Simulation summary

| Crystal | Symmetry | System | Method | Remark | Result |
|---|---|---|---|---|---|
| thallium hexachlorostannate | Fm-3m, No. 225 | - | GGA-PBE | - | mean electron mass 0.54 electron masses |
| 4H-zinc selenide | P6_3mc, No. 186 | +3.6% biaxial strain in the (0001) plane, other dimensions held | GGA-PBEsol | - | energy relative to the unstrained cell 24.92 meV/atom; mean in-plane stress, positive in tension 4.743 GPa |
| HfN6Ti2W3 | P3m1, No. 156 | +2% biaxial strain in the (0001) plane | r²SCAN | - | volume 10.5 Å³ per atom |
| SeTeW | P-6m2, No. 187 | +3% biaxial strain in the (0001) plane | vdW-DF-cx | doubtful: the gap is so narrow that the bands may be inverted | mean electron mass 0.46 electron masses |
| MgO8Ta2Ti | P2, No. 3 | - | GGA-PBEsol | - | bulk modulus 181 GPa |
| FeLa2O6Sc | P4/mmm, No. 123 | at 5 GPa | AM05 | doubtful | largest spin moment on one atom 2.158 μB |
| Fe2CoNi | P2/m | - | GGA-PBE | - | density 8.406 g/cm³; mean distance to the nearest neighbour 2.496 Å; lattice constant a 4.384 Å; lattice constant b 2.496 Å; lattice constant c 4.417 Å; β of the conventional cell 110.4 ° |
| Al2CoCu | P4/mmm, No. 123 | - | GGA-PBE | - | density 5.900 g/cm³; mean distance to the nearest neighbour 2.527 Å; lattice constant a 4.137 Å; lattice constant c 2.902 Å; mean distance from the Cu site to its 8 nearest neighbours 2.527 Å |
| BiCoZr | F-43m, No. 216 | +4.5% biaxial strain in the (110) plane | r²SCAN | - | density 9.563 g/cm³; mean distance to the nearest neighbour 2.658 Å; shortest distance from Bi to its first shell of neighbours 2.693 Å; longest distance from Bi to its first shell of neighbours 2.767 Å; strain normal to the (110) plane -3.451 % |
| SeSn3Te2 | P-3m1, No. 164 | -2.25% biaxial strain in the (0001) plane | WC | - | energy relative to the unstrained cell 7.102 meV/atom; mean in-plane stress, positive in tension -1.504 GPa |
| Cs2TlFeF6 | Fm-3m | - | DFT-LDA | - | volume 18.0 Å³ per atom |
| In4N5Y | I4/mmm, No. 139 | on the lattice of YSc4N5 | GGA-PBEsol | - | lowest optical phonon at the zone centre (negative if imaginary) 89.67 cm⁻¹ |
| MgZnS2 | P3m1 | - | HSE06@PBE | - | theoretical band gap 3.47 eV |
| Sn2LaTaO6 | C2/m | - | GGA-PBE | - | theoretical band gap 1.55 eV |
| N2RuZr | R-3m, No. 166 | +1.5% uniaxial strain along [11-20] | optB88-vdW | - | theoretical smallest direct gap 0.735 eV |
| ordered In0.5Ga0.5As0.75P0.25 | P3m1, No. 156 | +1% biaxial strain in the (10-10) plane | GGA-PBE | - | volume 26.5 Å³ per atom |